When orthorhombic LiTi2B5C [Amm2] is calculated with DFT-r2SCAN, the mass per unit volume is 3.79 g/cm3, the ΔE vs. competing phases is 190 meV/atom, the cohesive energy of the solid is 6.20 eV per atom and the density of states at the Fermi level is 0.19 per eV per atom.